crystal, symmetry, functional, B_0 [GPa]
BiTe, P-3m1, PBEsol, 38
MoMn₂B₄, Immm, r²SCAN, 261